First-principles data

Pd2Ge3 (space group Pnma), Co dopant on a Pd site (6-fold site), x_Co = 6.25% by optB88-vdW → DOS near EF (about ±0.4 eV) 0.291 states/eV per atom
Co3Ag2Cu2 (space group R3m), Ni dopant on a Cu site (site 2 of 2), x_Ni = 25% by DFT (r2SCAN) → DOS near EF (about ±0.4 eV) 0.649 states/eV per atom, near-EF spin polarization -59.05 %, total magnetic moment per cell 11.98 Bohr magnetons, max. atomic spin moment ms 2.053 Bohr magnetons